DFT results

GeSi$_{4}$C$_{4}$Sn (Imm2), +2% biaxial strain in (001), no Poisson relaxation; MACE-MPA-0 (machine-learned potential); E$_{strain}$: 9.651 meV per atom; average of the two in-plane principal stresses (tension taken as positive): 5.574 GPa